Computed values

Fe2SSe in P-6m2, at 4 GPa
functional: DFT-r2SCAN
density of states within about 0.2 eV of the Fermi level: 0.838 states/eV per atom
mean Fermi velocity: 2.802 10⁵ m/s